Compound	Space group	Case	Functional	Remark	Result
SrPtNiGa₂	Cmme	gold replacing nickel, 1-in-6 replacement	r²SCAN+SOC	-	density of states within about 0.4 eV of the Fermi level 0.500 states/eV per atom
RhPtSi	F4̄3m	zinc replacing platinum, 1-in-8 replacement	optB88-vdW	-	density of states within about 0.4 eV of the Fermi level 0.278 states/eV per atom
Sc₃NiGa₃Si₂	P31m	neutral scandium-site vacancy, cell size N_atoms = 27	TM	-	density of states within about 0.4 eV of the Fermi level 0.393 states/eV per atom
PdCuAl2	P4/mmm	Pt substituting for Cu, 1 in 8	PBEsol	-	density of states within about 0.4 eV of the Fermi level 0.220 states/eV per atom
WMo₂Cr	P4/mmm	-	HSE06	-	density of states within about 0.4 eV of the Fermi level 0.420 states/eV per atom
Fe6Pt3PdNi2	P4/mmm	Cr substituting for Fe (site 1 of 3), 16.7% Cr	mBEEF	-	density of states within about 0.4 eV of the Fermi level 0.687 states/eV per atom; spin polarisation near the Fermi level -30.68 %; net spin moment of the cell 20.12 μB; largest spin moment on one atom 3.150 μB
V₂MoB₄	Immm	carbon replacing boron (9-fold site), 1-in-20 replacement	PBEsol	doubtful: it relaxed to a cell whose proportions differ from the given one's by over 8%	density of states within about 0.4 eV of the Fermi level 0.418 states/eV per atom
Zr₂Cu₂Ga₃	P2₁/m	neutral gallium-on-zirconium antisite defect (9-fold site), cell size N_atoms = 28	r2SCAN	-	density of states within about 0.4 eV of the Fermi level 0.371 states/eV per atom
NaCu4S4	P-3m1	neutral S-on-Cu antisite (3-fold site), 36-atom cell	PBEsol	-	density of states within about 0.4 eV of the Fermi level 0.237 states/eV per atom
Ti₃Si	Cmcm	-	LDA	doubtful: the cell's symmetry or starting geometry may have kept it from a lower structure	density of states within about 0.4 eV of the Fermi level 1.045 states/eV per atom
ScNi₈Au₃	R3m	-	r2SCAN	-	density of states within about 0.4 eV of the Fermi level 1.048 states/eV per atom
Mo₃ReS₆Te₂	Pmm2	chlorine replacing sulfur (site 2 of 3), 8.33% Cl-doped	rev-vdW-DF2	-	density of states within about 0.4 eV of the Fermi level 0.234 states/eV per atom
Zr2N2Te	P63/mmc	As substituting for Te, 1 in 6	r²SCAN+rVV10	-	density of states within about 0.4 eV of the Fermi level 0.106 states/eV per atom
Pt₆Ga₈Si	R3̄	neutral platinum-site vacancy, cell size N_atoms = 30	PBEsol	-	density of states within about 0.4 eV of the Fermi level 0.249 states/eV per atom
Ta₄Rh₃	P6/mmm	-	HSE06	doubtful: the average over energy may be far from the value at the Fermi level itself, and can even change the other way	density of states within about 0.4 eV of the Fermi level 0.570 states/eV per atom
Sc₆PtBi₂	P31m	neutral interstitial bismuth, cell size N_atoms = 27	r2SCAN	-	density of states within about 0.4 eV of the Fermi level 0.882 states/eV per atom
Ir₄Rh	C2/m	-	PBEsol	-	density of states within about 0.4 eV of the Fermi level 0.994 states/eV per atom
ZnInGa₃	P1	silver replacing zinc, 1-in-5 replacement	r²SCAN+SOC	-	density of states within about 0.4 eV of the Fermi level 0.322 states/eV per atom
Zr2TiC3	I4/mmm	neutral H interstitial, 30-atom cell	r²SCAN+SOC	-	density of states within about 0.4 eV of the Fermi level 0.154 states/eV per atom
Ta₈Nb₂C₅	P1̄	neutral tantalum-on-niobium antisite defect, cell size N_atoms = 30	PBEsol	-	density of states within about 0.4 eV of the Fermi level 0.314 states/eV per atom
Au₄Ag₃Al	P4/mmm	-	AM05	-	density of states within about 0.4 eV of the Fermi level 0.275 states/eV per atom
Sc₃Pd₂In₄	P6̄	neutral scandium-on-palladium antisite defect (next to 3 In and 6 Sc), cell size N_atoms = 27	PBEsol	-	density of states within about 0.4 eV of the Fermi level 0.576 states/eV per atom
Y₄Au₃Al	Pmm2	neutral aluminum-site vacancy, cell size N_atoms = 32	PBEsol	-	density of states within about 0.4 eV of the Fermi level 0.852 states/eV per atom
Ti₆GeSi₂	P31m	-	LDA	-	density of states within about 0.4 eV of the Fermi level 0.759 states/eV per atom